Q: What does DFT (r2SCAN) give for YTi$_2$Ru$_3$ in P4/mmm?
A: The colour CIELAB (L*) is 80, the colour CIELAB (a*) is 3, the colour CIELAB (b*) is 0.00 and the colour CIELAB (C*) is 3.

Task: estimate the DFT (r2SCAN) result for Ca$_2$Zn$_3$GaGe$_4$ in P-4m2.
Answer: colour CIELAB (L*) 79, colour CIELAB (a*) 0.00, colour CIELAB (b*) 0.00 and colour CIELAB (C*) 1